monoclinic Zr5NbC5 (C2/m), Na replacing Zr (site 1 of 3), sublattice concentration 1/15; r2SCAN+D3(BJ)-ATM (remark: doubtful: it includes the strain energy of another functional's geometry); ΔE_sub: 3.57 eV
tetragonal La2Ni4AlP3 (P-4m2), Zn replacing Al, sublattice concentration 1/4; PET-MAD-S 1.6 (machine-learned potential); ΔE_sub: 0.50 eV